TaReSi [Ima2]
functional: r2SCAN
Bader volume averaged over Ta sites: 13.2 Å^3
Bader volume averaged over Re sites: 17.9 Å^3
Bader volume averaged over Si sites: 13.5 Å^3

La₂(SeO₃)₃ [Pnma]
functional: r2SCAN
Bader volume averaged over La sites: 17.8 Å^3
Bader volume averaged over Se sites: 16.4 Å^3
Bader volume averaged over O sites: 14.4 Å^3

VMoIr2 [P4/mmm]
functional: r2SCAN
Bader volume averaged over V sites: 9.1 Å^3
Bader volume averaged over Mo sites: 12.9 Å^3
Bader volume averaged over Ir sites: 17.4 Å^3

MgNb2V2O8 [C2]
functional: r2SCAN+U
Bader volume averaged over Mg sites: 5.4 Å^3
Bader volume averaged over Nb sites: 9.8 Å^3
Bader volume averaged over V sites: 9.7 Å^3
Bader volume averaged over O sites: 15.3 Å^3

Sc₆Pd₅ [Cmmm]
functional: r2SCAN
Bader volume averaged over Sc sites: 11.9 Å^3
Bader volume averaged over Pd sites: 27.7 Å^3

Sc₃As [I4̄]
functional: r2SCAN
Bader volume averaged over Sc sites: 17.9 Å^3
Bader volume averaged over As sites: 31.6 Å^3

LaNbSn [P4/nmm]
functional: r2SCAN
Bader volume averaged over La sites: 26.9 Å^3
Bader volume averaged over Nb sites: 20.8 Å^3
Bader volume averaged over Sn sites: 32.6 Å^3

La2Rh4PdSb3 [P-4m2]
functional: r2SCAN
Bader volume averaged over La sites: 21.7 Å^3
Bader volume averaged over Rh sites: 20.5 Å^3
Bader volume averaged over Pd sites: 18.8 Å^3
Bader volume averaged over Sb sites: 21.8 Å^3

WMo3Te2Se2S4 [P3m1]
functional: r2SCAN+rVV10
Bader volume averaged over W sites: 13.4 Å^3
Bader volume averaged over Mo sites: 13.9 Å^3
Bader volume averaged over Te sites: 26.9 Å^3
Bader volume averaged over Se sites: 23.9 Å^3
Bader volume averaged over S sites: 22.0 Å^3

Rb₄La₃SbS₈ [R3̄m]
functional: r2SCAN+rVV10
Bader volume averaged over Rb sites: 28.2 Å^3
Bader volume averaged over La sites: 21.5 Å^3
Bader volume averaged over Sb sites: 21.6 Å^3
Bader volume averaged over S sites: 34.2 Å^3

SbP₂O₇ [P2₁]
functional: r2SCAN
Bader volume averaged over Sb sites: 12.0 Å^3
Bader volume averaged over P sites: 2.9 Å^3
Bader volume averaged over O sites: 16.6 Å^3

RhPt₆Zn [P4/mmm]
functional: r2SCAN
Bader volume averaged over Rh sites: 13.3 Å^3
Bader volume averaged over Pt sites: 16.0 Å^3
Bader volume averaged over Zn sites: 9.8 Å^3

Rb₂LiPuCl₆ [Fm3̄m]
functional: r2SCAN+U
Bader volume averaged over Rb sites: 30.6 Å^3
Bader volume averaged over Li sites: 3.6 Å^3
Bader volume averaged over Pu sites: 19.8 Å^3
Bader volume averaged over Cl sites: 34.1 Å^3

Zr₂FeCo₆ [C2/m]
functional: r2SCAN
Bader volume averaged over Zr sites: 13.3 Å^3
Bader volume averaged over Fe sites: 12.2 Å^3
Bader volume averaged over Co sites: 13.4 Å^3

HfZn22 [Fd-3m]
functional: r2SCAN
Bader volume averaged over Hf sites: 15.3 Å^3
Bader volume averaged over Zn sites: 14.5 Å^3

Sc₇Cl₁₂ [R3]
functional: r2SCAN
Bader volume averaged over Sc sites: 13.8 Å^3
Bader volume averaged over Cl sites: 28.3 Å^3

NdMnAsO [P4/nmm]
functional: r2SCAN
Bader volume averaged over Nd sites: 18.0 Å^3
Bader volume averaged over Mn sites: 13.7 Å^3
Bader volume averaged over As sites: 29.0 Å^3
Bader volume averaged over O sites: 13.3 Å^3

Sc₂TeS₂ [Immm]
functional: r2SCAN+rVV10
Bader volume averaged over Sc sites: 10.6 Å^3
Bader volume averaged over Te sites: 44.8 Å^3
Bader volume averaged over S sites: 29.1 Å^3

Ca5Au6Ga4 [Cm]
functional: r2SCAN
Bader volume averaged over Ca sites: 13.8 Å^3
Bader volume averaged over Au sites: 28.9 Å^3
Bader volume averaged over Ga sites: 20.2 Å^3

ScRhZn11 [C2/m]
functional: r2SCAN
Bader volume averaged over Sc sites: 12.5 Å^3
Bader volume averaged over Rh sites: 18.4 Å^3
Bader volume averaged over Zn sites: 14.6 Å^3

BaZnGe [P63/mmc]
functional: r2SCAN
Bader volume averaged over Ba sites: 28.7 Å^3
Bader volume averaged over Zn sites: 21.6 Å^3
Bader volume averaged over Ge sites: 32.6 Å^3

Nb₂NiPd [P4/mmm]
functional: r2SCAN
Bader volume averaged over Nb sites: 14.3 Å^3
Bader volume averaged over Ni sites: 14.1 Å^3
Bader volume averaged over Pd sites: 17.6 Å^3

Sr4PdO6 [R-3c]
functional: r2SCAN
Bader volume averaged over Sr sites: 16.5 Å^3
Bader volume averaged over Pd sites: 10.9 Å^3
Bader volume averaged over O sites: 14.3 Å^3

C10H10BiBr5N2 [P-1]
functional: r2SCAN+rVV10
Bader volume averaged over N sites: 13.3 Å^3
Bader volume averaged over H sites: 4.8 Å^3
Bader volume averaged over Bi sites: 22.1 Å^3
Bader volume averaged over C sites: 10.6 Å^3
Bader volume averaged over Br sites: 39.8 Å^3

CoGa2TeO6 [C2/c]
functional: r2SCAN+U
Bader volume averaged over Co sites: 9.6 Å^3
Bader volume averaged over Ga sites: 8.7 Å^3
Bader volume averaged over Te sites: 14.8 Å^3
Bader volume averaged over O sites: 13.2 Å^3

KCd₂GaO₄ [I4̄2m]
functional: r2SCAN
Bader volume averaged over K sites: 17.0 Å^3
Bader volume averaged over Cd sites: 17.0 Å^3
Bader volume averaged over Ga sites: 8.8 Å^3
Bader volume averaged over O sites: 14.8 Å^3

Co4Ir5 [I4/mmm]
functional: r2SCAN
Bader volume averaged over Co sites: 10.3 Å^3
Bader volume averaged over Ir sites: 15.1 Å^3

SrPdSn₄ [Cmcm]
functional: r2SCAN
Bader volume averaged over Sr sites: 20.2 Å^3
Bader volume averaged over Pd sites: 21.8 Å^3
Bader volume averaged over Sn sites: 28.4 Å^3

ordered Cs₀.₅Rb₁.₅CdPb [Pm]
functional: r2SCAN
Bader volume averaged over Cs sites: 45.2 Å^3
Bader volume averaged over Rb sites: 35.5 Å^3
Bader volume averaged over Cd sites: 42.2 Å^3
Bader volume averaged over Pb sites: 59.5 Å^3

CaAg₁₁Al [C2/m]
functional: r2SCAN
Bader volume averaged over Ca sites: 15.0 Å^3
Bader volume averaged over Ag sites: 19.7 Å^3
Bader volume averaged over Al sites: 11.0 Å^3

Sr₂Ni₃Ge₂ [Pmma]
functional: r2SCAN
Bader volume averaged over Sr sites: 20.2 Å^3
Bader volume averaged over Ni sites: 15.7 Å^3
Bader volume averaged over Ge sites: 25.0 Å^3

MgBeO₂ [Pna2₁]
functional: r2SCAN
Bader volume averaged over Mg sites: 4.9 Å^3
Bader volume averaged over Be sites: 1.4 Å^3
Bader volume averaged over O sites: 14.9 Å^3